## CH2CH(CH)O* dissociation to CHCH(CH)O* + H* at the (211) surface of iridium
optB88-vdW//rev-vdW-DF2 results
remark: the same calculation in rev-vdW-DF2 missed its lab check
activation energy from the adsorbed reactant: 0.55 eV

## Sr-doped zinc-blende ZnO (4.17% of cations replaced), stress-free, Zn46Sr2O48 SQS supercell, one configuration
HSE06 on r2SCAN+rVV10 geometries results
remark: not checked against measurements
VBM position with the wurtzite VBM as zero, anion-aligned: 0.01 eV
CBM offset from the wurtzite phase with alignment at the anions: -0.10 eV

## decomposition of chemisorbed or physisorbed Ti(NH)Br to surface-bound TiNBr and H on N/Ti-terminated TiN(100)
RPBE//rev-vdW-DF2 results
remark: the barrier may be too low, as DFT didn't follow the whole path
activation energy from the adsorbed reactant: 0.97 eV

## reaction Rh(cod)(Cp)* → Rh(cyclo[CH2CH2CHCHCH2CHCHCH])(Cp)* + H* on Rh(111) precovered with 3.8 NH per nm², 1.57 nm² cell, cod: 1,5-cyclooctadiene
optB88-vdW//rev-vdW-DF2 results
remark: the same calculation in rev-vdW-DF2 missed its lab check on clean surfaces' barriers; it binds differently on the clean surface
ΔETS relative to the clean surface (gas-phase reference for both): 0.31 eV

## H-terminated 4H-SiC(0001) (one H per surface Si atom), reaction Si-H* + SiMe3(NMe2) → Si-NMe2* + SiHMe3 (SiMe3(NMe2) = (dimethylamino)trimethylsilane), 0.98 nm² slab cell, gas phase at 10 Pa
transition-state theory on r2SCAN+rVV10 results
remark: this method missed its lab check on sticking probabilities; on the hexagonally stacked one of this polytype's two terraces; with estimated vibrations
log10 of the frequency factor for reaction of the adsorbed molecule in s⁻¹ at 250 °C: 9.9
log10 k_fwd (k_fwd in s⁻¹, adsorbed reactant) at 250 °C: -23.6

## nickel (Ni) [Fm-3m], atomic S_ads on the (111) face, unreconstructed, with the A step (close-packed, with a square microfacet), on the vicinal (557) surface with terraces 12.0 Å wide, one S per 7.3 Å of step, with S at the step, bonded to 2 Ni of the step's foot, 2 Ni of the step's edge and 1 Ni of the terrace
r2SCAN+rVV10 on rescaled PBEsol geometries results
μ(S): 0.1 Bohr magnetons

## NaCl-type GaN with 12.5% Ca and 12.5% Hf substitution on the cation sublattice, stress-free, Ga36Ca6Hf6N48 SQS supercell, one configuration
HSE06 on r2SCAN+rVV10 geometries results
remark: this method missed its lab check
theoretical electronic band gap (counting any defect levels): 2.89 eV

## aqueous cleavage of the Ge-Si bond of GeH-Si at a corner of a ten-atom cage cut from silicon and capped with H, as on a (111) face, with Si elsewhere (a cluster model of SiGe) by F⁻, 3 added explicit waters, c(etchant) = 1 mol/L, direct no-adduct path instead of the lowest path located
LC-ωPBE-D3(BJ)/SMD//B3LYP-D4 results
remark: this method missed its lab check; rough, as a constrained structure stands in for a saddle; ωB97M-V's barriers for Ge and SiGe are far above those from measured etch rates
Gibbs free energy barrier at 25 °C (largest rise from the reactants or any preceding minimum): 191.4 kJ mol⁻¹

## the reaction RuCl(CO)3* → RuCl(CO)2* + CO* on Ru/Si-terminated CsCl-type RuSi(110)
harmonic transition-state theory on optB88-vdW//rev-vdW-DF2 results
remark: the same calculation in rev-vdW-DF2 missed its lab check on barriers; the saddle has no imaginary mode on a rigid slab
log10 of the forward rate constant in s⁻¹ at 200 °C: 10.7
log10 of the forward rate constant in s⁻¹ at 300 °C: 11.1
log10 of the forward rate constant in s⁻¹ at 400 °C: 11.4
log10 of the reverse reaction rate per site in s⁻¹ at unit coverages and 300 °C: 7.0

## oxygen interstitial defect in a-Ga-Zn-O, Ga/Zn = 1/5, peroxide configuration when the defect charge is 0, one O coordinated by two Zn (1.93, 1.95 Å), the other by Zn (1.95 Å) and Ga (1.98 Å)
HSE06 (relaxed in HSE06) results
remark: a learned potential made the glass; not checked against measurements, and a related check on crystals missed; one site in one model
correlation energy U: -0.96 eV

## interstitial H near the HfO2/Si(001) interface, upper (001) Si/HfO2 face, interface 1, 3.7 Å into Si, bonded to 2 Si (charge +1) or 1 Si (charge -1)
TASK results
remark: one site in one model; shallow levels aren't counted; its depth differs with its charge
q(EF = E_VBM), Si: 1 e
defect charge state with the Fermi level at the Si conduction band edge: -1 e

## Al_Hf substitutional defect in the Mo(110)/m-HfO2(010)/Mo(110) heterostructure, 2.9 Å from the outermost atomic plane of the electrode at interface 1, coordinated by 1 Mo and 5 O, 9.4×10¹³ cm⁻²
hybrid DFT (HSE06) results
remark: one site in one model; includes another atom's leaving its site; only its sign was checked against measurements
electron barrier shift (positive for an increase in effective work function): -0.02 eV

## N/IrSi(011), Si-terminated, axes b < a < c, periodic surface cell of 1.57 square nanometres
optB88-vdW//rev-vdW-DF2 results
remark: not checked against measurements
mean formation energy per adsorbate at 0.6 per nm², against N2(g): 0.70 eV

## HF adsorbed on fluorinated monoclinic ZrO2(-111), with 18.0 F per nm², coverage 0.75 per nm², intact
rev-vdW-DF2//r2SCAN+rVV10 results
remark: not checked against measurements; the surface is metastable, as it has a lower form
adsorbate binding energy Eb (more negative = stronger binding): -0.60 eV

## amorphous In-Ga-Zn-O (In:Ga:Zn = 1:2:1), O atom (bonded to 1 In, 2 Ga and 1 Zn; 2.64 Å from the defect) at interstitial H (charge +1; as a hydroxyl; nearest metals Ga at 2.4 Å, Ga at 2.4 Å, Zn at 2.4 Å, Ga at 2.7 Å and Zn at 2.9 Å)
HSE06 on r2SCAN geometries results
remark: such values missed their lab check; a learned potential made the glass
C_Q (e²qQ/h) of ¹⁷O: -3.44 MHz

## the reaction SiH2* → SiH* + H* on W(110)
harmonic transition-state theory on rev-vdW-DF2 results
remark: this method missed its lab check on barriers
log10 of the forward rate constant in s⁻¹ at 200 °C: 12.8
log10 of the forward rate constant in s⁻¹ at 300 °C: 12.8
log10 of the forward rate constant in s⁻¹ at 400 °C: 12.8
log10 of the reverse reaction rate per site in s⁻¹ at unit coverages and 300 °C: 9.3